Simulation summary

formula, case, theory, remark, activation energy relative to the separately adsorbed reactants [eV]
CH₃C(C)O* + O* → CH₂C(C)O* + OH* on Ru(101̄5), -, rev-vdW-DF2, this method missed its lab check, 1.31
MoO₂Cl₂* + Si* → MoO₂Cl* + SiCl* on Mo(110), -, r2SCAN+rVV10//rev-vdW-DF2, "the same calculation in rev-vdW-DF2 missed its lab check; only an estimate, as no saddle converged", 1.58
Cp(ads) + O(ads) → cyclo[CCHCHCHCH](ads) + OH(ads) on the Rh(111) surface, -, r2SCAN+rVV10//rev-vdW-DF2, the same calculation in rev-vdW-DF2 missed its lab check; the slab's lower magnetic state isn't used, 1.82
the reaction Ir(MeCp)(cod)* + O* → Ir(cyclo[C(CH2)CHCHCHCH])(cod)* + OH* on Ir(211), "cod: 1,5-cyclooctadiene", r2SCAN+rVV10//rev-vdW-DF2, the same calculation in rev-vdW-DF2 missed its lab check, 1.52